Computed values

Q: What does r2SCAN give for Te substituting for Bi in Al5Sb4Bi in I-4m2 (1 in 5) (remark: doubtful: it includes the strain energy of another functional's geometry)?
A: The substitution energy is 0.17 eV.

Q: What does PBE give for a Si atom occupying an Al lattice site (Si_{Al}) (site 4 of 5) in ordered W0.5Mo0.5Al5 in P312, trigonal (1 in 30)?
A: The substitution energy is 0.52 eV.

Q: What does r2SCAN give for a Ga atom occupying a Mg lattice site (Ga_{Mg}) in dolomite-type CdMgC2O6 in R-3, rhombohedral (1 in 4)?
A: The substitution energy is 5.17 eV.

Task: estimate the PBEsol result for a Zr atom occupying a Nb lattice site (Zr_{Nb}) in NbHfCN in R3m, rhombohedral (1 in 7).
Answer: substitution energy -0.98 eV